r2SCAN+rVV10 gives the reaction Si-CH3 + CH3OH → Si-OCH3 + CH4 of one molecule with one Si-CH3 bond in low-k organosilicate glass (SiCOH) with a 2:3 CH3:Si ratio (Si$_{27}$C$_{18}$O$_{45}$H$_{54}$ supercell) (at one 1.84 Å bond picked for a low transition state and for a low product, with the attacked Si bonded to 3 O and 1 C, and the leaving C to 3 H and 1 Si at angles of 109°, 112° and 112° to the bond, at the transition state) (remark: the glass is a bond-switching model) a Bader effective charge of the Si being attacked of 3.20 e, a QTAIM charge of the leaving C atom of -0.58 e, an atoms-in-molecules (AIM) net charge of the molecule's oxygen of -1.33 e and an atoms-in-molecules (AIM) net charge of the transferred hydrogen of 0.56 e.